Calculated properties

Calculations on Hf0.5Zr0.5O2:(Y,F) in the polar Pca2₁ phase, 12.5% cation-site Y and 6.25% anion-site F (zero pressure, one Hf14Zr14Y4O60F4 SQS) with GGA-PBEsol yield an average clamped static dielectric constant of 23.1, an ε11^S (static, a = long axis) of 20.2, an ε22^S (static) of 24.3 and a static dielectric constant parallel to the polarization axis c at constant strain of 24.8. Calculations on P42/nmc-phase Hf0.5Zr0.5O2 whose cation sites are 6.25% Tb and whose O sites are 1.56% vacant, the vacancies compensating the dopant (zero pressure, one Hf15Zr15Tb2O63 SQS) with DFT-LDA (remark: the same calculation in r2SCAN+rVV10 missed its lab check; functionals disagree widely) yield an average clamped static dielectric constant of 38.5, a lowest principal static κ at fixed strain of 23.5, an intermediate principal static κ at fixed strain of 41.7 and a maximum principal value of the clamped static dielectric tensor (constant strain) of 50.1. Calculations on HfO2:(Mg,Mo) in the polar Pca2₁ phase, on 6.25% and 6.25% of cation sites respectively (zero pressure, one Hf28Mg2Mo2O64 SQS) with r2SCAN+rVV10 yield an average clamped static dielectric constant of 22.7, an ε11^S (static, a = long axis) of 19.9, an ε22^S (static) of 24.3 and a static dielectric constant parallel to the polarization axis c at constant strain of 23.9. Calculations on N-doped m-Hf0.5Zr0.5O2 (P21/c), 3.12% of anion sites substituted, with 1.56% compensating O vacancies (-2% biaxial strain relative to the polar phase's (111) plane, lowest-energy orientation for this phase, one Hf16Zr16O61N2 SQS cell) with r2SCAN meta-GGA (remark: not checked against measurements; the monoclinic phase is strongly distorted) yield an average clamped static dielectric constant of 21.5, a clamped out-of-plane static permittivity, long axis ≈55° and twofold axis ≈55° from the film normal, normal within its acute angle of 20.5, an orientationally averaged ε∞ of 4.78, a lowest principal static κ at fixed strain of 16.4, an intermediate principal static κ at fixed strain of 21.5 and a maximum principal value of the clamped static dielectric tensor (constant strain) of 26.5. With GGA-PBEsol, we obtain for anatase TiO2 co-doped with 2 In and 1 Mo on Ti sites per 16 formula units (lowest-energy configuration found, relaxed to zero stress, space group C2, parent anatase axes with a ≤ b, single domain at 0 K and constant strain) (remark: the same calculation in r2SCAN+rVV10 missed its lab check; functionals disagree over twofold along one direction; functionals disagree on whether it's polar; the cell is polar, so this may be a frozen ferroelectric's response) an isotropic average of the static dielectric tensor of 49.0, a static relative permittivity along the a axis of 60.4, a static dielectric constant along b of 60.4 and a static dielectric constant along c of 26.0. Calculations on HfO2:(Sr,Nb) in the polar Pca2₁ phase, on 3.12% and 6.25% of cation sites respectively (zero pressure, one Hf29Nb2SrO64 SQS) with GGA-PBEsol yield an average clamped static dielectric constant of 23.8, an ε11^S (static, a = long axis) of 21.3, an ε22^S (static) of 26.6 and a static dielectric constant parallel to the polarization axis c at constant strain of 23.4. With r2SCAN+rVV10 with PBEsol's Born charges and ε∞, we obtain for rock-salt MgO with 2 Al on Mg sites and 1 Mg vacancy in a 16-formula-unit supercell (lowest-energy ordering found, stress-free, I4/mmm symmetry, pseudocubic a ≤ b ≤ c, single-domain clamped crystal at 0 K) (remark: this method missed its lab check; r2SCAN+rVV10 misses the rise in permittivity seen in real (Be,Mg)O films) an isotropic average of the static dielectric tensor of 14.3, a static relative permittivity along the a axis of 23.6, a static dielectric constant along b of 9.59 and a static dielectric constant along c of 9.59. With r2SCAN meta-GGA, we obtain for Li-doped polar orthorhombic HfO2 (Pca2₁) with Li on 6.25% of cation sites and charge-compensating vacancies on 4.69% of O sites (zero pressure, one Hf30Li2O61 SQS) (remark: the cell is held, and may deform if free) an average clamped static dielectric constant of 26.0, an ε11^S (static, a = long axis) of 20.9, an ε22^S (static) of 24.5 and a static dielectric constant parallel to the polarization axis c at constant strain of 32.5. With r2SCAN+rVV10, we obtain for tetragonal (P42/nmc) ZrO2 co-doped with 3.12 at.% La and 3.12 at.% V (cation basis) (zero pressure, one Zr30LaVO64 SQS) (remark: this method missed its lab check) an average clamped static dielectric constant of 42.2, a lowest principal static κ at fixed strain of 20.7, an intermediate principal static κ at fixed strain of 51.8 and a maximum principal value of the clamped static dielectric tensor (constant strain) of 54.1. With r2SCAN+rVV10 with PBEsol's Born charges and ε∞, we obtain for a perovskite BaTiO3 supercell of 8 formula units with 2 Ti replaced by Er and 1 O removed (lowest-energy configuration found, zero stress, space group P1, pseudocubic axes a ≤ b ≤ c, single-domain response at 0 K and constant strain) (remark: this method missed its lab check) an isotropic average of the static dielectric tensor of 26.0, a static relative permittivity along the a axis of 25.7, a static dielectric constant along b of 25.7 and a static dielectric constant along c of 26.5. With r2SCAN+rVV10, we obtain for ZrO2:(Sc,Mo) in the polar Pca2₁ phase, on 12.5% and 6.25% of cation sites respectively (zero pressure, one Zr26Sc4Mo2O64 SQS) an average clamped static dielectric constant of 26.5, an ε11^S (static, a = long axis) of 21.3, an ε22^S (static) of 28.5 and a static dielectric constant parallel to the polarization axis c at constant strain of 29.8. With GGA-PBEsol, we obtain for P42/nmc-phase HfO2 whose cation sites are 6.25% Lu and whose O sites are 1.56% vacant, the vacancies compensating the dopant (+2% biaxial strain relative to the polar phase's (001) plane, lowest-energy orientation for this phase, one Hf30Lu2O63 SQS cell) (remark: the same calculation in r2SCAN+rVV10 missed its lab check; the tetragonal cell is distorted, and is tetragonal only on average) an average clamped static dielectric constant of 28.0, a zero-frequency out-of-plane permittivity, strain-clamped, with in-plane fourfold axis of 28.1, a lowest principal static κ at fixed strain of 17.8, an intermediate principal static κ at fixed strain of 27.7 and a maximum principal value of the clamped static dielectric tensor (constant strain) of 38.4. With r2SCAN meta-GGA, we obtain for Sr-doped t-Hf0.5Zr0.5O2 (P42/nmc) with 3.12% cation substitution, 1.56% charge-compensating and 3.12% uncompensated O vacancies per O site (zero pressure, one Zr16Hf15SrO61 SQS) (remark: the same calculation in r2SCAN+rVV10 missed its lab check; the tetragonal cell is distorted, and is tetragonal only on average) an average clamped static dielectric constant of 33.0, a lowest principal static κ at fixed strain of 25.9, an intermediate principal static κ at fixed strain of 35.3 and a maximum principal value of the clamped static dielectric tensor (constant strain) of 38.0. With r2SCAN meta-GGA, we obtain for the monoclinic P21/c phase of HfO2 with 3.12 cat.% Mg, a compensating O-vacancy site fraction of 1.56% and an uncompensated one of 3.12% (zero pressure, one Hf31MgO61 SQS) (remark: not checked against measurements) an average clamped static dielectric constant of 17.6, an orientationally averaged ε∞ of 4.85, a lowest principal static κ at fixed strain of 14.7, an intermediate principal static κ at fixed strain of 18.3 and a maximum principal value of the clamped static dielectric tensor (constant strain) of 19.9. With GGA-PBEsol, we obtain for Mg-doped polar orthorhombic HfO2 (Pca2₁) with Mg on 6.25% of cation sites and charge-compensating vacancies on 3.12% of O sites ((111) film, -2% biaxial strain, one Hf30Mg2O62 SQS) (remark: not checked against measurements) an average clamped static dielectric constant of 21.4, a static dielectric constant perpendicular to the film plane at constant strain of 23.4, an orientationally averaged ε∞ of 4.99, an ε11^S (static, a = long axis) of 18.7, an ε22^S (static) of 22.0 and a static dielectric constant parallel to the polarization axis c at constant strain of 23.6. Calculations on Hf0.5Zr0.5O2:(Sc,Mo) in the polar Pca2₁ phase, on 12.5% and 6.25% of cation sites respectively (zero pressure, one Hf13Zr13Sc4Mo2O64 SQS) with GGA-PBEsol yield an average clamped static dielectric constant of 26.0, an ε11^S (static, a = long axis) of 21.7, an ε22^S (static) of 28.6 and a static dielectric constant parallel to the polarization axis c at constant strain of 27.7. Calculations on polar orthorhombic (Pca21) ZrO2 with Mg on 6.25% of the cation sites and Ta on 12.5% of the cation sites (stress-free, one quasi-random Zr26Ta4Mg2O64 cell) with GGA-PBEsol yield an average clamped static dielectric constant of 27.0, an ε11^S (static, a = long axis) of 23.1, an ε22^S (static) of 29.8 and a static dielectric constant parallel to the polarization axis c at constant strain of 28.3. Calculations on the perovskite phase of PbTiO3 ((110) thin film at an equibiaxial strain of 0%, P1 phase, pseudocubic coordinates with a ≤ b, single-domain response at fixed strain and 0 K) with r2SCAN+rVV10 with PBEsol's Born charges and ε∞ (remark: this method missed its lab check; the cell is polar, so this may be a frozen ferroelectric's response) yield an isotropic average of the static dielectric tensor of 184, a static relative permittivity along the film normal of 80.9, a static relative permittivity along the a axis of 116, a static dielectric constant along b of 42.5 and a static dielectric constant along c of 395. Calculations on vacancy-compensated Y-doped ZrO2 (monoclinic, P21/c) with 12.5% Y on cation sites and 3.12% vacancies on O sites (0% biaxial strain relative to the polar phase's (001) plane, lowest-energy orientation for this phase, one Zr28Y4O62 SQS cell) with DFT-LDA (remark: not checked against measurements) yield an average clamped static dielectric constant of 18.9, an ε⊥ at constant strain (long axis ∥ film normal, twofold axis in the film plane) of 16.4, an orientationally averaged ε∞ of 5.12, a lowest principal static κ at fixed strain of 16.2, an intermediate principal static κ at fixed strain of 19.6 and a maximum principal value of the clamped static dielectric tensor (constant strain) of 20.7. With GGA-PBEsol, we obtain for Al,Ti-codoped polar orthorhombic (Pca2_1) Hf0.5Zr0.5O2 with Al on 6.25% and Ti on 3.12% of the cation sites and compensating vacancies on 1.56% of the O sites (zero pressure, one Zr15Hf14Al2TiO63 SQS) an average clamped static dielectric constant of 27.2, an ε11^S (static, a = long axis) of 21.6, an ε22^S (static) of 28.7 and a static dielectric constant parallel to the polarization axis c at constant strain of 31.2. Calculations on La-W co-doped m-HfO2 (P21/c), 6.25 cat% La and 3.12 cat% W (zero pressure, one Hf29La2WO64 SQS) with GGA-PBEsol yield an average clamped static dielectric constant of 19.8, a lowest principal static κ at fixed strain of 16.0, an intermediate principal static κ at fixed strain of 20.6 and a maximum principal value of the clamped static dielectric tensor (constant strain) of 23.0. With r2SCAN+rVV10, we obtain for Si-Ti co-doped m-HfO2 (P21/c), 6.25 cat% Si and 6.25 cat% Ti (zero pressure, one Hf28Si2Ti2O64 SQS) (remark: a more distorted form of the stress-free monoclinic phase is lower) an average clamped static dielectric constant of 19.2, a lowest principal static κ at fixed strain of 15.5, an intermediate principal static κ at fixed strain of 19.7 and a maximum principal value of the clamped static dielectric tensor (constant strain) of 22.5. With DFT-LDA, we obtain for a perovskite SrZrO3 supercell of 8 formula units with 2 Sr replaced by Na and 1 O removed (lowest-energy configuration found, zero stress, space group Pm, pseudocubic axes a ≤ b ≤ c, single-domain response at 0 K and constant strain) (remark: the same calculation in r2SCAN+rVV10 missed its lab check; the cell is polar, so this may be a frozen ferroelectric's response) an isotropic average of the static dielectric tensor of 31.3, a static relative permittivity along the a axis of 31.9, a static dielectric constant along b of 29.2 and a static dielectric constant along c of 32.8. Calculations on ZrO2:(Ge,Ti) in the polar Pca2₁ phase, on 6.25% and 6.25% of cation sites respectively (zero pressure, one Zr28Ge2Ti2O64 SQS) with GGA-PBEsol (remark: linear only in small fields) yield an average clamped static dielectric constant of 34.7, an ε11^S (static, a = long axis) of 23.3, an ε22^S (static) of 38.8 and a static dielectric constant parallel to the polarization axis c at constant strain of 41.9.